Simulation summary

formula	method	remark	result
O-site vacancy in 3:1 In:Ga amorphous oxide (cation atomic ratio)	HISS	a learned potential made the glass; not checked against measurements; some of its traps are shallow in r2SCAN, and may ionise in a larger cell	std. dev. over samples of the +2/0 transition energy level, most stable site for each charge 0.16 eV
interstitial H in amorphous InGaZnO4 (cooled at 3 K/ps)	DFT-r2SCAN	a learned potential made the glass; not checked against measurements; the RPA puts such levels lower in energy; some of its traps are shallow in r2SCAN, and may ionise in a larger cell	std. dev. over samples of the +1/-1 transition energy level, most stable site for each charge 0.11 eV